Calculated properties

| Compound | Space group | Method | Remark | net spin moment [Bohr magnetons per atom] |
|---|---|---|---|---|
| Cs4Li4CrMo3O16 | P-43m | r2SCAN+rVV10 | - | 0.0 |
| CdGa₇Al₇PbAs₁₆ | C2 | DFT-HSE06 | - | 0.0 |
| CsSc₁₅In₁₄Hf₆Se₄₂ | R3̄ | r2SCAN+rVV10 | - | 0.0 |
| Cd₇S₆Cl₂ | P4̄m2 | r2SCAN+rVV10 | - | 0.0 |
| LaPtAs | P63/mmc | DFT-r2SCAN | - | 0.0 |
| BaSb₂Te₄ | C2/m | r2SCAN+rVV10 | - | 0.0 |
| Li₁₂Mg₃Hf₂Zr₇N₁₈ | C2/m | DFT-r2SCAN | - | 0.0 |
| NiFeTi2O6 | P-1 | r2SCAN+U | - | 0.0 |
| NiAl₃V₄O₁₆ | P1̄ | r2SCAN+U | the magnetic order is undecided | 0.0 |
| Rb3VO4 | P213 | DFT-r2SCAN | - | 0.0 |
| BaLuHO2 | Imma | DFT-r2SCAN | - | 0.0 |
| Nd₂Te₅ | Cmcm | r2SCAN+rVV10 | 4f moments left out | 0.0 |